B2 PdAl [Pm-3m, cubic], substitutional Ga on the Pd site, 1 in 16 | DFT (PBEsol) | energy of substitution 1.9 eV